Simulation summary

We ran r²SCAN on Ir2Bi5O12 (C2/m, #12) (+2.25% [001]/[010] shear strain) and found that its average DOS within approximately ±0.4 eV of the Fermi level is 0.296 states/eV per atom, its energy relative to the unstrained structure is 0.997 meV atom⁻¹ and its τ is 0.978 GPa.
We ran DD-RSH-CAM on ScB4N5 (I-4, #82) and found that its theoretical VBM–CBM gap is 5.46 eV.
We ran GGA-PBEsol on KPN2 (Fd-3m, #227) and found that its mean atomic volume is 12.9 Å³ per atom.
When SrMnNiSi2 (C2, #5) is calculated with PET-OMat-S (machine-learned potential), the Hill-averaged shear modulus GH is 45.22 GPa, the aggregate Young's modulus Y (VRH) is 106.7 GPa, the Hill-averaged Poisson ratio is 0.180, the vL (polycrystal) is 4.800 km s⁻¹, the transverse elastic wave velocity in the polycrystal is 2.999 km s⁻¹ and the Debye temperature derived from elastic moduli is 382.5 K.